{"formula": "TiTaS3", "sg": "P21/m", "xc": "r2SCAN meta-GGA", "principal EFG component V_zz at the Ti site [×10²¹ V/m²]": -3.42, "Ti-site field-gradient asymmetry parameter": 0.31, "absolute value of the nuclear quadrupole coupling constant of titanium [MHz]": 20.4, "maximum titanium nuclear quadrupole resonance (NQR) frequency [MHz]": 4.33, "principal EFG component V_zz at the Ta site [×10²¹ V/m²]": 11.1, "Ta-site field-gradient asymmetry parameter": 0.94}
{"formula": "V4ZnSnC2", "sg": "P-6m2", "xc": "r2SCAN meta-GGA", "principal EFG component V_zz at the Zn site [×10²¹ V/m²]": -7.40, "Zn-site field-gradient asymmetry parameter": 0.03, "absolute value of the nuclear quadrupole coupling constant of zinc [MHz]": 21.8, "maximum zinc nuclear quadrupole resonance (NQR) frequency [MHz]": 6.54, "principal EFG component V_zz at the Sn site [×10²¹ V/m²]": -26.4, "Sn-site field-gradient asymmetry parameter": 0.04}
{"formula": "orthorhombic BaMg2Ga", "sg": "Cmcm", "xc": "r2SCAN meta-GGA", "principal EFG component V_zz at the Ba site [×10²¹ V/m²]": 11.6, "Ba-site field-gradient asymmetry parameter": 0.58, "absolute value of the nuclear quadrupole coupling constant of barium [MHz]": 66.1, "maximum barium nuclear quadrupole resonance (NQR) frequency [MHz]": 34.9, "principal EFG component V_zz at the Mg site [×10²¹ V/m²]": 1.05, "Mg-site field-gradient asymmetry parameter": 0.04}
{"formula": "Ba2YAg5S6", "sg": "C2/m", "xc": "r2SCAN meta-GGA", "principal EFG component V_zz at the Ba site [×10²¹ V/m²]": 2.64, "Ba-site field-gradient asymmetry parameter": 0.28, "absolute value of the nuclear quadrupole coupling constant of barium [MHz]": 15.1, "maximum barium nuclear quadrupole resonance (NQR) frequency [MHz]": 7.63, "principal EFG component V_zz at the Y site [×10²¹ V/m²]": 2.72, "Y-site field-gradient asymmetry parameter": 0.43}
{"formula": "orthorhombic Ti5Co", "sg": "Cmcm", "xc": "r2SCAN meta-GGA", "principal EFG component V_zz at the Co site [×10²¹ V/m²]": -3.18, "Co-site field-gradient asymmetry parameter": 0.36, "absolute value of the nuclear quadrupole coupling constant of cobalt [MHz]": 32.3, "maximum cobalt nuclear quadrupole resonance (NQR) frequency [MHz]": 6.83}
{"formula": "V2Mo", "sg": "Fmmm", "xc": "r2SCAN meta-GGA", "principal EFG component V_zz at the V site [×10²¹ V/m²]": -0.16, "V-site field-gradient asymmetry parameter": 0.99, "absolute value of the nuclear quadrupole coupling constant of vanadium [MHz]": 0.195, "maximum vanadium nuclear quadrupole resonance (NQR) frequency [MHz]": 0.037, "principal EFG component V_zz at the Mo site [×10²¹ V/m²]": -2.57, "Mo-site field-gradient asymmetry parameter": 0.17}
{"formula": "triclinic Rb2ZnCo3F12", "sg": "P-1", "xc": "r²SCAN+U", "principal EFG component V_zz at the Rb site [×10²¹ V/m²]": 0.68, "Rb-site field-gradient asymmetry parameter": 0.27, "absolute value of the nuclear quadrupole coupling constant of rubidium [MHz]": 2.20, "maximum rubidium nuclear quadrupole resonance (NQR) frequency [MHz]": 1.11, "principal EFG component V_zz at the Zn site [×10²¹ V/m²]": -4.24, "Zn-site field-gradient asymmetry parameter": 0.79}
{"formula": "tetragonal Pd6BiSe2", "sg": "I4mm", "xc": "r2SCAN meta-GGA", "principal EFG component V_zz at the Bi site [×10²¹ V/m²]": 7.51, "Bi-site field-gradient asymmetry parameter": 0.00, "absolute value of the nuclear quadrupole coupling constant of bismuth [MHz]": 76.7, "maximum bismuth nuclear quadrupole resonance (NQR) frequency [MHz]": 12.8}
{"formula": "hexagonal Rb2SnSi3O9", "sg": "P63/m", "xc": "r2SCAN meta-GGA", "principal EFG component V_zz at the Rb site [×10²¹ V/m²]": 6.98, "Rb-site field-gradient asymmetry parameter": 0.00, "absolute value of the nuclear quadrupole coupling constant of rubidium [MHz]": 22.5, "maximum rubidium nuclear quadrupole resonance (NQR) frequency [MHz]": 11.3, "principal EFG component V_zz at the Sn site [×10²¹ V/m²]": -2.22, "Sn-site field-gradient asymmetry parameter": 0.00}
{"formula": "tetragonal La5AsSe4", "sg": "I4/mmm", "xc": "r²SCAN+rVV10", "principal EFG component V_zz at the As site [×10²¹ V/m²]": -0.32, "As-site field-gradient asymmetry parameter": 0.00, "absolute value of the nuclear quadrupole coupling constant of arsenic [MHz]": 2.40, "maximum arsenic nuclear quadrupole resonance (NQR) frequency [MHz]": 1.20}
{"formula": "monoclinic Cs2Pb2SeS2", "sg": "C2/m", "xc": "r²SCAN+rVV10", "principal EFG component V_zz at the Se site [×10²¹ V/m²]": 34.3, "Se-site field-gradient asymmetry parameter": 0.26, "principal EFG component V_zz at the S site [×10²¹ V/m²]": -6.87, "S-site field-gradient asymmetry parameter": 0.86, "absolute value of the nuclear quadrupole coupling constant of sulfur [MHz]": 11.5, "maximum sulfur nuclear quadrupole resonance (NQR) frequency [MHz]": 6.44}
{"formula": "Ca2MnPd3As4", "sg": "P-4m2", "xc": "r2SCAN meta-GGA", "principal EFG component V_zz at the Ca site [×10²¹ V/m²]": 0.99, "Ca-site field-gradient asymmetry parameter": 0.04, "absolute value of the nuclear quadrupole coupling constant of calcium [MHz]": 0.972, "maximum calcium nuclear quadrupole resonance (NQR) frequency [MHz]": 0.208, "principal EFG component V_zz at the Mn site [×10²¹ V/m²]": 0.22, "Mn-site field-gradient asymmetry parameter": 0.38}
{"formula": "CsPbAlTe3", "sg": "Cmcm", "xc": "r²SCAN+rVV10", "principal EFG component V_zz at the Cs site [×10²¹ V/m²]": 3.21, "Cs-site field-gradient asymmetry parameter": 0.45, "absolute value of the nuclear quadrupole coupling constant of cesium [MHz]": 0.266, "maximum cesium nuclear quadrupole resonance (NQR) frequency [MHz]": 0.056, "principal EFG component V_zz at the Pb site [×10²¹ V/m²]": 9.15, "Pb-site field-gradient asymmetry parameter": 0.08}
{"formula": "YPd2Zn4", "sg": "P42/mnm", "xc": "r2SCAN meta-GGA", "principal EFG component V_zz at the Y site [×10²¹ V/m²]": -4.53, "Y-site field-gradient asymmetry parameter": 0.34, "principal EFG component V_zz at the Pd site [×10²¹ V/m²]": 12.9, "Pd-site field-gradient asymmetry parameter": 0.01, "absolute value of the nuclear quadrupole coupling constant of palladium [MHz]": 206, "maximum palladium nuclear quadrupole resonance (NQR) frequency [MHz]": 61.8}
{"formula": "orthorhombic Sc2ZrNiAg2Al3", "sg": "Amm2", "xc": "r2SCAN meta-GGA", "principal EFG component V_zz at the Ag site [×10²¹ V/m²]": -3.80, "Ag-site field-gradient asymmetry parameter": 0.07}
{"formula": "orthorhombic magnesium orthostannate", "sg": "Pbam", "xc": "r2SCAN meta-GGA", "principal EFG component V_zz at the Mg site [×10²¹ V/m²]": 1.31, "Mg-site field-gradient asymmetry parameter": 0.94, "absolute value of the nuclear quadrupole coupling constant of magnesium [MHz]": 6.29, "maximum magnesium nuclear quadrupole resonance (NQR) frequency [MHz]": 1.68, "principal EFG component V_zz at the Sn site [×10²¹ V/m²]": 5.46, "Sn-site field-gradient asymmetry parameter": 0.68}
{"formula": "tetragonal Ca2Ga2SiO6(OH)2", "sg": "I-42m", "xc": "r2SCAN meta-GGA", "principal EFG component V_zz at the Si site [×10²¹ V/m²]": -0.22, "Si-site field-gradient asymmetry parameter": 0.00}
{"formula": "orthorhombic K2CuVSe4", "sg": "Fddd", "xc": "r²SCAN+rVV10", "principal EFG component V_zz at the Se site [×10²¹ V/m²]": -7.50, "Se-site field-gradient asymmetry parameter": 0.87}
{"formula": "monoclinic BaPt2Ga2", "sg": "P21/c", "xc": "r2SCAN meta-GGA", "principal EFG component V_zz at the Ba site [×10²¹ V/m²]": 9.17, "Ba-site field-gradient asymmetry parameter": 0.97, "absolute value of the nuclear quadrupole coupling constant of barium [MHz]": 52.3, "maximum barium nuclear quadrupole resonance (NQR) frequency [MHz]": 30.0}
{"formula": "hexagonal MgHfIn", "sg": "P63/mmc", "xc": "r2SCAN meta-GGA", "principal EFG component V_zz at the Mg site [×10²¹ V/m²]": 0.97, "Mg-site field-gradient asymmetry parameter": 0.00, "absolute value of the nuclear quadrupole coupling constant of magnesium [MHz]": 4.65, "maximum magnesium nuclear quadrupole resonance (NQR) frequency [MHz]": 1.40, "principal EFG component V_zz at the Hf site [×10²¹ V/m²]": -32.9, "Hf-site field-gradient asymmetry parameter": 0.00}
{"formula": "monoclinic zinc hydrazinecarboxylate", "sg": "Pc", "xc": "r²SCAN+rVV10", "principal EFG component V_zz at the Zn site [×10²¹ V/m²]": 7.85, "Zn-site field-gradient asymmetry parameter": 0.74, "absolute value of the nuclear quadrupole coupling constant of zinc [MHz]": 23.2, "maximum zinc nuclear quadrupole resonance (NQR) frequency [MHz]": 6.40}
{"formula": "monoclinic CaMnF6", "sg": "C2/m", "xc": "r²SCAN+U", "principal EFG component V_zz at the Ca site [×10²¹ V/m²]": 0.38, "Ca-site field-gradient asymmetry parameter": 0.10, "absolute value of the nuclear quadrupole coupling constant of calcium [MHz]": 0.370, "maximum calcium nuclear quadrupole resonance (NQR) frequency [MHz]": 0.079, "principal EFG component V_zz at the Mn site [×10²¹ V/m²]": -0.043, "Mn-site field-gradient asymmetry parameter": 0.95}
{"formula": "monoclinic Ca2MgAu2", "sg": "C2/m", "xc": "r2SCAN meta-GGA", "principal EFG component V_zz at the Mg site [×10²¹ V/m²]": 0.43, "Mg-site field-gradient asymmetry parameter": 0.32, "absolute value of the nuclear quadrupole coupling constant of magnesium [MHz]": 2.06, "maximum magnesium nuclear quadrupole resonance (NQR) frequency [MHz]": 0.606}
{"formula": "Sr2SbI", "sg": "R-3m", "xc": "r²SCAN+rVV10", "principal EFG component V_zz at the Sr site [×10²¹ V/m²]": 3.31, "Sr-site field-gradient asymmetry parameter": 0.00, "absolute value of the nuclear quadrupole coupling constant of strontium [MHz]": 24.4, "maximum strontium nuclear quadrupole resonance (NQR) frequency [MHz]": 4.07, "principal EFG component V_zz at the Sb site [×10²¹ V/m²]": 5.72, "Sb-site field-gradient asymmetry parameter": 0.00}